Simulation summary

We ran LDA on Fe2PtAgNi4 (P4/mmm) and found that its atomic volume is 11.7 Å3/atom.
We ran r2SCAN+D3(BJ) on C<sub>7</sub>Cl<sub>9</sub>N (Fdd2) (remark: doubtful) and found that its electron effective mass m* is 4.46 mₑ.
When Nb<sub>2</sub>MoNi (Fm-3m) (on the lattice of Nb2MoRu) is calculated with PET-OMat-S (machine-learned potential), the longitudinal wave velocity of the polycrystalline aggregate is 5.052 km/s, the transverse acoustic velocity v<sub>T</sub> in polycrystalline form is 2.277 km/s and the Debye temperature (elastic) is 300.7 K.
When LaTaN<sub>2</sub>O (P2<sub>1</sub>/c) is calculated with PBEsol, the electron effective mass m* is 0.77 mₑ.
We ran PBEsol on CoZn<sub>2</sub>Ge (P6<sub>3</sub>/mmc) and found that its average DOS within approximately ±0.2 eV of the Fermi level is 0.271 states/eV per atom.
When Mn<sub>3</sub>AlB<sub>4</sub> (Pmmm) is calculated with r2SCAN+rVV10 (remark: doubtful), the E<sub>f</sub> is -0.34 eV atom⁻¹.
We ran DD-r2SCANH on C<sub>6</sub>H<sub>2</sub>Cl<sub>2</sub>O<sub>4</sub> (P2<sub>1</sub>/c) (-2% biaxial strain in the (001) plane) and found that its calculated minimum direct energy gap is 3.298 eV.
We ran r²SCAN on Fe<sub>6</sub>PtPd (Fm-3m) and found that its average DOS within approximately ±0.2 eV of the Fermi level is 0.964 states/eV per atom, its spin polarisation near the Fermi level is -72.19 % and its maximum site-projected spin moment is 3.069 μ_B.
When CaMgPH (R-3m) (+1% biaxial strain in the (0001) plane) is calculated with PBEsol, the calculated bandgap is 1.07 eV.
When K<sub>2</sub>MoOCl<sub>5</sub> (I4mm) (-3% uniaxial strain along [100]) is calculated with PBEsol, the directional harmonic mean hole mass ⟨1/m<sub>h</sub>*⟩⁻¹ is 1.861 mₑ, the maximum site-projected spin moment is 0.805 μ_B, the E(ε) − E(0) is 1.705 meV atom⁻¹ and the uniaxial stress σ (positive in tension) is -0.714 GPa.
We ran LDA on CoAuCuBi3 (P-3m1) (at 6 GPa) and found that its average DOS within approximately ±0.4 eV of the Fermi level is 0.609 states/eV per atom.
We ran HSE06 on Mg2Ti2Ir2InAl (P-4m2) (-0.5% biaxial strain in the (001) plane) and found that its photon energy at which the absorption coefficient reaches 10 μm⁻¹ is 1.937 eV, its reflectivity R(λ = 589 nm) is 49.56 %, its RI at 589 nm is 5.563, its optical extinction coefficient at a wavelength of 589 nm is 1.020, its RI at 193 nm is 2.010 and its optical extinction coefficient at a wavelength of 193 nm is 2.710.
When C<sub>10</sub>H<sub>34</sub>N<sub>4</sub>Na<sub>2</sub>O<sub>22</sub>P<sub>4</sub> (P-1) is calculated with TASK (remark: doubtful), the electron effective mass m* is 9.11 mₑ.
We ran HSE06 on Ga<sub>2</sub>Al<sub>3</sub>As<sub>5</sub> (Cm) and found that its E<sub>f</sub> is -0.57 eV atom⁻¹.
When Ag<sub>2</sub>PbSiSe<sub>2</sub>Te<sub>2</sub> (C2) is calculated with rSCAN (remark: doubtful: it includes the strain energy of another functional's geometry), the E<sub>f</sub> is -0.28 eV atom⁻¹.
When Ga<sub>2</sub>Al<sub>2</sub>N<sub>3</sub>P (Cm) is calculated with r²SCAN (remark: doubtful: the gap is so narrow that the bands may be crossed or inverted), the calculated bandgap is 0.10 eV.